DFT results

crystal; symmetry; system; theory; remark; work function Φ [eV]
Heusler TiPd2Al; Fm-3m; (110) surface, 6.6 Å film; DFT (r2SCAN); -; 4.2
rhombohedral F6MgPd; R-3; (10-10) facet, t_film = 5.8 Å; r2SCAN+D3(BJ)-ATM; -; 9.6
orthorhombic InO4W; Cmmm; (0 1 0) facet, t_film = 7.0 Å; DFT (PBEsol); -; 4.7
LaAg2Sn; P63/mmc; (10-10) surface, 12.4 Å film; hybrid DFT (HSE06); -; 3.1
cubic BaGePd; P2_13; (0 0 1) facet, t_film = 10.1 Å; WC; -; 2.5
Ni2GeSi; Pmc21; (010) surface, 16.9 Å film; DFT (LDA); -; 4.4
Sr2Zn3; Cmce; (110) surface, 9.9 Å film; sX-LDA; -; 2.8
tetragonal Ge2PdZr2; P4/mbm; (1 0 0) facet, t_film = 6.6 Å; hybrid DFT (HSE06); -; 3.5
rhombohedral Mo2TaW2; R-3m; (0001) facet, t_film = 13.7 Å; DFT (PBEsol); -; 4.1
cubic Ag2LaY; Fm-3m; (1 1 0) facet, t_film = 10.4 Å; SOGGA; -; 3.0
orthorhombic BiHfZr; Pnma; (0 0 1) facet, t_film = 14.2 Å; HISS+SOC; -; 3.4
tetragonal Al3GaLa; I4mm; (1 0 0) facet, t_film = 6.4 Å; r2SCAN+rVV10+SOC; -; 4.1
AuGeLa2; -; (110)-oriented film, thickness: approx. 10 Å, indexing: ordered cell; hybrid DFT (HSE06); -; 2.9
H2LiN; -; neutral V_Li in a sheet, periodic cell with 48 atoms; TM; -; 4.6
Hg5Mn2; -; (100)-oriented film, ~10 Å thick, outermost Hg replaced by Ag; DFT (r2SCAN); -; 4.2
Pt2AuZn6; C2/m; (100) surface, 8.1 Å film; DFT (r2SCAN); -; 4.5
orthorhombic N2NbTa; Imm2; (1 0 0) facet, t_film = 7.2 Å; DFT (PBEsol); -; 4.8
PdPb2; -; (100) film, about 14 Å thick, with Ge for the outermost Pb; DFT (PBEsol); -; 4.5
monoclinic C6Hf2Ta3V; C2/m; (1 0 0) facet, t_film = 9.4 Å; HSE12s; -; 3.5
monoclinic Bi2CaMn2; P2_1/m; (0 1 0) facet, t_film = 4.0 Å; DFT (LDA); not the ground state; 4.3
tetragonal LaMg8; I4/mmm; (1 1 0) facet, t_film = 20.3 Å; DFT (PBEsol); -; 3.4
rhombohedral Cu3MgNi2; R-3m; (0001) facet, t_film = 18.8 Å; HSEsol; -; 4.1
tetragonal Mg3RhSc4; P4/mmm; (1 1 0) facet, t_film = 6.9 Å; DFT (r2SCAN); -; 3.5
orthorhombic Ag2Al4Cu; Imm2; (0 1 0) facet, t_film = 5.8 Å; hybrid DFT (HSE06); doubtful: the cell's symmetry or starting geometry may have kept it from a lower structure; 4.5
tetragonal Au2CuSc3; P4/mmm; (1 1 0) facet, t_film = 7.0 Å; hybrid DFT (HSE06); -; 3.6
tetragonal Co3Cu4; I4mm; (1 0 0) facet, t_film = 6.2 Å; DFT (PBEsol); -; 4.5
monoclinic Ga5InMg6; C2/m; (0 1 0) facet, t_film = 12.9 Å; HSEsol; -; 3.9
La8Al2Ge; C2/m; (001) surface, 6.7 Å film; DFT (r2SCAN); -; 3.1
hexagonal C2Hf4SeSn; P-6m2; (11-20) facet, t_film = 8.4 Å; DFT (r2SCAN); -; 3.7
WRu2Zn; P4/mmm; (110) surface, 6.5 Å film; hybrid DFT (HSE06); -; 4.9
BaAg2Zn2; I4/mmm; (100) surface, 4.7 Å film; TM; -; 3.2
hexagonal SSc2Se; P6_3/mmc; (11-20) facet, t_film = 5.5 Å; DFT (r2SCAN); -; 2.9